Calculated properties

Compound, System, Method, Remark, O 1s XPS binding energy shift (initial-state approximation) referenced to the mean of all O sites in the defect-free film [eV], "O 1s binding energy shift in the initial-state approximation, relative to the same atom without the defect [eV]"
amorphous InGaZnO4, "O atom (bonded to 1 In and 2 Ga; 3.83 Å from the defect) at interstitial H (charge +1; as a hydroxyl; nearest metals Zn at 2.3 Å, Ga at 2.4 Å, Zn at 2.8 Å, In at 3.0 Å and Ga at 3.1 Å)", r2SCAN meta-GGA, "not checked against measurements; a learned potential made the glass; the structure isn't a minimum in HSE06; includes a lasting rearrangement of the glass; without the cell's charged background, about 0.2 eV higher per unit of positive charge; with the core hole its sign may differ", 0.60, 0.16